Computed values

DFT (LDA) gives La$_4$PdCu$_3$ (space group Pm, no. 6) a bulk modulus of 64 GPa.
DFT-r2SCAN predicts that In$_3$AsP$_2$ (space group Cc, no. 9) has a bulk modulus of 65 GPa.